Computed values

r²SCAN run on Zr2NS (P63/mmc) finished: heat of formation = -1.8 eV/atom
r²SCAN run on ThOBr2 (P21/m) finished: heat of formation = -2.9 eV/atom [experiment: ThOBr2 (phase not stated): formation enthalpy -1129.7 kJ/mol (298 K)]
r²SCAN run on Hg24Pb17Se11 (Cm) finished: heat of formation = -0.3 eV/atom
r²SCAN+D4 run on Li3Au(OH)2 (Pmmn) finished: heat of formation = -1.3 eV/atom